{"compound": "BaPtBi2", "space_group": "Cmmm", "method": "r2SCAN+rVV10", "maximum ρλ over the transport axes [×10⁻¹⁶ Ω m²]": 75.0}